We ran r2SCAN+rVV10 on As3GeTe3Y8 [No. 166] and found that its plasma frequency is 2.84 eV, its rms Fermi velocity is 4.64 ×10⁵ m/s, its resistivity times mean free path is 30.4 ×10⁻¹⁶ Ω m², its lowest plasma frequency is 2.31 eV, its highest plasma frequency is 3.07 eV and its resistivity times mean free path along best axis is 26.7 ×10⁻¹⁶ Ω m².
When C13H13NO3S [No. 4] is calculated with r2SCAN+rVV10, the energy above hull is 233 meV/atom, the cohesive energy is 4.92 eV/atom and the density is 1.47 g/cm³.